Calculated properties

[r2SCAN-D4 on a saddle from the learned potential OrbMol-v2] gas-phase oxygen transfer Ru(CH3)Cp(CO) + N2O → RuO(CH3)Cp(CO) + N2 (remark: not checked against measurements; DFT didn't confirm this saddle; a far lower saddle may exist): transition-state electronic energy relative to the separated reactants (triplet path, step 2 of 2) = 39.6 kJ/mol
[harmonic transition-state theory on optB88-vdW//rev-vdW-DF2] CH3CH2OH(ads) → CH3CH2O(ads) + H(ads) on Ru(0001) at an O precoverage of 9.8 nm⁻², 1.02 nm² cell (remark: the same calculation in rev-vdW-DF2 missed its lab check on clean surfaces' barriers): log10 of the forward rate constant in s⁻¹ (200 °C) = 1.7, log10 of the forward rate constant in s⁻¹ (300 °C) = 3.7, log10 of the forward rate constant in s⁻¹ (400 °C) = 5.2, log10 of the backward rate constant in s⁻¹ (300 °C, per site at unit coverages) = 7.0
[DFT (LDA)] planar-constrained hexagonal h-Zn0.67Mg0.33O with 16.7% of the cations replaced by Ca, stress-free, one quasi-random Zn24Mg16Ca8O48 cell (remark: not checked against measurements): energy relative to the wurtzite phase = 12.9 meV per formula unit
[RPBE] Si diffusion along the coincidence interface of Cu(111) with bcc Ta(110), matched at 14:10 surface cells, rotated by 10.2°, Ta strained by 3.1% and -2.7% (remark: the same calculation in r2SCAN missed its lab check; an idealized interface): migration barrier of the Si interstitial or interstitialcy (along [-101]) = 0.97 eV, migration barrier of the Si interstitial or interstitialcy (along [1-21]) = 0.97 eV
[DFT-r2SCAN] tetragonal TaAl3 in I4/mmm, D022 structure, in biaxial tension in (001), equal strains in the plane, free along its normal: strain normal to the plane (at 12% biaxial strain) = -5.9 %, strain normal to the plane (at 14% biaxial strain) = -7.6 %, strain normal to the plane (at 15% biaxial strain) = -9.1 %, strain normal to the plane (at 16% biaxial strain) = -10.8 %
[ωB97X-D3(BJ)] homogeneous gas-phase protolytic reaction between SiHClI2 and HCl producing SiCl2I2 and H2: reaction entropy at 298 K and 1 bar = -33.7 J/(mol K), zero-point contribution to the reaction enthalpy = -9.4 kJ/mol
[binary-encounter-Bethe (BEB) theory on G0W0 levels//ωB97X-D3(BJ)] gaseous BMe3(SMe2), name: (dimethyl sulfide)trimethylboron (remark: not checked against measurements): total electron-impact ionization cross section at 10 eV = 0.0392 Å², total electron-impact ionization cross section at 12 eV = 0.913 Å², total electron-impact ionization cross section at 15 eV = 3.36 Å², total electron-impact ionization cross section at 20 eV = 8.74 Å², total electron-impact ionization cross section at 30 eV = 16.3 Å², total electron-impact ionization cross section at 50 eV = 21.9 Å²
[DD-r2SCAN] GaN, Sn_Ga–S_N, net spin 0 μB at charge +2 and 1 μB at charge +1, in a metastable form at charge +2 (remark: the pair isn't bound at some charges): transition level above valence band (+2/+1) = 3.20 eV, transition level below conduction band (+2/+1) = 0.50 eV
[PW6B95-D3(BJ)//ωB97X-D3(BJ)] reaction Sn(CH3)4(g) + Si2H6(g) → Sn(SiH3)(CH3)3(g) + SiH3CH3(g) (remark: not checked against measurements): reaction enthalpy at 298 K = -38.4 kJ/mol
[binary-encounter-Bethe (BEB) theory on G0W0 levels//ωB97X-D3(BJ)] gaseous RuCp, name: (cyclopentadienyl)ruthenium (remark: not checked against measurements): electron-impact ionization rate coefficient (Maxwellian electrons, kT = 2 eV) = 2.9e-15 m³/s, electron-impact ionization rate coefficient (Maxwellian electrons, kT = 3 eV) = 1.3e-14 m³/s, electron-impact ionization rate coefficient (Maxwellian electrons, kT = 5 eV) = 5.3e-14 m³/s, electron-impact ionization rate coefficient (Maxwellian electrons, kT = 10 eV) = 2e-13 m³/s
[DD-PBE0 on HSE06 geometries] monoclinic ZrO2 in P21/c, Hf on Zr's site next to La on Zr's site, charge 0, spin 1/2, about C1 symmetry, nucleus: Zr with 7 O at 2.04 to 2.25 Å, 3.19 Å from the atom with the most spin (remark: a lower, rearranged state exists): quadrupole coupling eQVzz/h of ⁹¹Zr = -22.0 MHz, net spin on the atom (in its Voronoi cell) = -0.004 electrons
[DFT-HSE06] diamond cubic Si in Fd-3m, Zn on Si's site next to interstitial Cr, charge +1, spin 3/2, about C3v symmetry, nucleus: Cr with 1 Zn at 2.45 Å and 9 Si at 2.57 to 2.87 Å, part of the defect and with the most spin (remark: transition-metal guests' couplings missed their lab check; may be spin-contaminated; the orbital term is left out, and may be large): principal ⁵³Cr hyperfine value (smallest in size) = 16.0 MHz, principal ⁵³Cr hyperfine value (middle in size) = 16.0 MHz, principal ⁵³Cr hyperfine value (largest in size) = 20.5 MHz, core-polarization part of the isotropic ⁵³Cr hyperfine coupling = 64.8 MHz
[PBEsol ΔSCF on r2SCAN+rVV10 geometries] clean monoclinic HfO2(-111) surface, F atom (bonded to C; F-C 1.37 Å) of intact adsorbed hexafluorobutadiene, coverage 0.76 per nm² (remark: not checked against measurements; at best metastable, as a reacted form is lower): core-level F 1s binding-energy shift (relative to F bonded to C in gaseous C4F6, 1.31 Å from its heavy neighbour) = -3.34 eV
[HSE06 ΔSCF on r2SCAN+rVV10 geometries] fluorinated wurtzite ZnO(10-10) with 11.9 F per nm², Mo atom (bonded to 6 F, and to O of the surface) of intact adsorbed MoF6, coverage 0.75 per nm² (remark: its lab check passed, but had no case like this; the surface is metastable, as it has a lower form; partly dissociated, with a bond stretched by over 18%; its calibration, in a metal, may not carry over; at best metastable, as a reacted form is lower; a bond of the surface opens; less sure, as electrons probably drifted into a level that the hole pulls down; functionals disagree widely; less sure for a transition metal in a compound): core-level Mo 3d5/2 binding energy (from the vacuum level of the adsorbate-free surface, calibrated to one measured line) = 242.30 eV
[PBEsol with a finer k-mesh on r2SCAN+rVV10 geometries] Pt(111)/Pca2_1-Hf0.5Zr0.5O2(111)/Pt(111) junction in short circuit, 6 cation planes thick, ordered alloy, fcc Pt strained to fit the film, abrupt single-domain model, polarization counted from cubic fluorite, with 1 O added for each outermost cation at its top interface, at the bottom electrode (remark: the same calculation in r2SCAN+rVV10 missed its lab check; an electrode reconstructed; includes any change in the interface's bonding): change in the electron barrier on polarization switching (pointing away from the electrode minus toward it) = 0.17 eV
[a mean-field microkinetic model on optB88-vdW//rev-vdW-DF2 (worse than guessing on published processes)] thermal ALD of TiSi on Si-terminated TiSi(210) (axes b < c < a) from Ti(CH3)2Cp2, then SiHCl3, then H2, doses: 10 Pa for 2 s then 100 Pa for 10 s then 100 Pa for 10 s, with 5 s purges (remark: this model missed its lab check; growth from the precursor alone may be false; the model has no sink for the precursor's carbon, so any that stays limits growth; some by-products' volatility is assumed; no growth of TiSi, with solid TiC favoured; that may be false, as this functional puts deposition too far uphill): net Si growth per cycle (200 °C) = 0.00 atoms/nm², net Ti growth per cycle (200 °C) = 0.00 atoms/nm²
[PBEsol on r2SCAN+rVV10 geometries] periodically repeated stack of (001)-oriented TiO2 and SiO2 layers on a common anatase lattice, 5 and 1 cation planes in turn, stress-free, space group I-4m2, the ideal anatase cell's axes a ≤ b (remark: this method missed its lab check; functionals give different space groups): optical permittivity along a = 6.22, optical permittivity along b = 6.22, optical permittivity along c = 5.82
[DFT-r2SCAN] amorphous mixed oxide of indium, gallium and zinc in the atomic proportions 1:3:6, 21 Ga atoms, defect-free, quenched sample 7 (remark: such values missed their lab check; a learned potential made the glass): mean size of the quadrupole coupling C_Q of ⁷¹Ga (over all) = 14.3 MHz, mean size of the quadrupole coupling C_Q of ⁷¹Ga (over the 20 bonded to 4 O) = 14.6 MHz
[DFT-PBEsol] wurtzite AlN with In on 8.33% of the cation sites and Lu on 8.33% of the cation sites, stress-free, one quasi-random Al40In4Lu4N48 cell, uniform polarization reversal through the layered hexagonal structure (remark: the same calculation in r2SCAN+rVV10 missed its lab check; real films switch at far lower fields): intrinsic coercive field from the path's steepest slope (forward) = 26.8 MV/cm, intrinsic coercive field from the path's steepest slope (backward) = 26.0 MV/cm
[DFT-r2SCAN] amorphous Ga-Zn oxide (Ga:Zn = 5:1), O atom (bonded to 3 Ga; to 2 Ga and 1 Zn without the defect; 3.01 Å from the defect) at an O vacancy (charge +2; the missing O was bonded to 3 Ga; nearest metals Ga at 2.6 Å, Ga at 2.7 Å, Ga at 2.8 Å, Ga at 3.0 Å and Ga at 3.4 Å) (remark: not checked against measurements; a learned potential made the glass; without the cell's charged background, about 0.2 eV higher per unit of positive charge; with the core hole its sign may differ): initial-state O 1s binding-energy shift (relative to its element's mean in the defect-free film) = 0.05 eV, initial-state O 1s binding-energy shift (relative to the same atom without the defect) = 0.14 eV
[r2SCAN+rVV10] initially bare Au(100), after adsorbing 8.9 H per nm², 1.34 nm² cell (remark: from a provisional projection): mean ICOHP of the intact back bonds to Au before the modification (surface Au bonded to 1 H of the added atoms) = -0.71 eV, mean ICOHP of the intact back bonds to Au after the modification (surface Au bonded to 1 H of the added atoms) = -0.66 eV
[B3LYP-D4/C-PCM] the second transition state in the aqueous cleavage of the Si-N bond of Si(NHSiH3)F2-NHSiH3 (a cluster model of silicon nitride) by HF2⁻ with NH4⁺, 3 further explicit waters, etchant at 1 mol/L, its parts already together, associative path; at this point: 2 H transfers: Si-N distance (bond to the leaving group) = 1.716 Å, magnitude of the imaginary frequency = 1086 cm-1
[DFT-r2SCAN] hydrogen diffusing through bulk aluminum (remark: this method missed its lab check): migration barrier of the interstitial H = 0.21 eV
[ωB97M-V/SMD//B3LYP-D4] cleavage by F⁻ with NH4⁺ of the Si–N bond of Si(OSiH3)2(NH2)–NHSiH3, a silicon oxynitride cluster, in aqueous medium, 3 further explicit waters, etchant at 1 mol/L, its parts already together, associative path (remark: this method missed its lab check; the change with temperature is unreliable; ωB97M-V's Si-N barriers are far below those from measured etch rates): Gibbs energy barrier at 80 °C (largest rise from the reactants or any minimum reached first) = 49.6 kJ/mol, log10 of the Eyring rate per bond in s⁻¹ (80 °C, 1 mol/L of preassociated etchant) = 5.5
[r2SCAN ΔSCF] MgO, V_O–Al_Mg, charge +1, atom: O with 1 Al at 1.94 Å and 5 Mg at 2.12 to 2.26 Å, 1.9 Å from the defect (remark: such values missed their lab check): core-level O 1s binding-energy shift (relative to the perfect crystal) = 0.78 eV, initial-state part of the O 1s shift (relative to the perfect crystal) = 0.83 eV, final-state (screening) part of the O 1s shift (relative to the perfect crystal) = -0.05 eV
[DFT-r2SCAN] amorphous mixed oxide of indium, gallium and zinc in the atomic proportions 3:2:1, Zn atom (bonded to 5 O; 3.49 Å from the defect) at an O vacancy (charge 0; the missing O was bonded to 3 In and 1 Zn; nearest metals In at 1.9 Å, Zn at 1.9 Å, In at 2.1 Å, In at 3.2 Å and Zn at 3.5 Å) (remark: not checked against measurements; a learned potential made the glass; it may ionize in a larger cell; with the core hole its sign may differ): initial-state Zn 1s binding-energy shift (relative to its element's mean in the defect-free film) = -0.10 eV, initial-state Zn 1s binding-energy shift (relative to the same atom without the defect) = 0.06 eV
[DFT-r2SCAN] cubic CaF2, V_Ca–Sn_Ca, in the lowest form on its migration path (remark: a rival form or path lies close; not checked against measurements): lowest principal value of the elastic dipole (positive if it expands the crystal) (charge 0) = -0.5 eV, middle principal value of the elastic dipole (positive if it expands the crystal) (charge 0) = 1.3 eV, highest principal value of the elastic dipole (positive if it expands the crystal) (charge 0) = 1.7 eV
[PBE0-D3(BJ) on r2SCAN+rVV10 geometries] B/P co-doped amorphous silica (3 B and 2 P per 14 Si, Si28B6P4O75 supercell), reaction Si-O + HBr → Si-Br + H-O of one molecule with one Si-O bond, at one 1.62 Å bond picked as typical, with the attacked Si bonded to 4 O, and the leaving O to 2 Si at an angle of 142° to the bond (remark: barely checked against measurements; the glass is a bond-switching model; probably about 0.2 eV too low, to judge by coupled cluster on molecules; the attacked bond doesn't fully break): transition-state energy (relative to the free gas and the empty glass) = 1.67 eV, activation barrier (from the molecule's lowest state beside the bond) = 2.20 eV
[RPBE on r2SCAN geometries] Ni3Si in Pm-3m, Zn migration by the vacancy mechanism, on Ni's site, paired with a vacancy of Ni (remark: the same calculation in r2SCAN missed its lab check; an upper bound): activation energy of diffusion at a fixed vacancy concentration = 0.75 eV
[PBEsol on r2SCAN geometries] Hf in P63/mmc, Si migration by the interstitial mechanism (remark: not checked against measurements): solution energy at the highest saddle (against bulk Si) = 1.69 eV
[DD-PBE0 on r2SCAN geometries] added La atom in a-GeO2, charge +1, Fermi level at mid-gap, mean over cells' lowest sites (remark: not checked against measurements; a learned potential made the glass): solution energy (against a free La atom) = -10.56 eV
[r2SCAN + T-matrix] corundum (Al2O3), In_Al, charge -2, In relaxed off the site (remark: not checked against measurements; the defect's scattering is probably a little low; a charged defect's resonance can depend on the cell's size): lowest resonant phonon-scattering frequency (sharp or broad, from the scattering phase shifts) = 3.3 THz